Calculated properties

Formula	Symmetry	Method	Remark	Net magnetic moment [μB/atom]
HfZr4C4	P41	DFT-r2SCAN	-	0.00
Ti5Cu8Zn3	Pm-3m	DFT-PBEsol	-	0.14
CaMnO(SeO3)	P1	r2SCAN+U	-	0.08
Mg3Au2Al5	P-1	DFT-r2SCAN	-	0.00
Zn2O	P-4m2	DFT-r2SCAN	-	0.00
BaAgAs	P63/mmc	r2SCAN+rVV10	-	0.00
Ni2VGa	Fm-3m	DFT-r2SCAN	-	0.00
PtAu2CrO6	P2/m	r2SCAN+U	the magnetic order is undecided	0.24
La2MgGeO6	R3	r2SCAN+U	-	0.00
Li5PS4Cl2	Amm2	DFT-r2SCAN	-	0.00
Sc2MoFe3	P63/mmc	DFT-r2SCAN	-	0.00
Rb3OI	Pm-3m	DFT-r2SCAN	-	0.00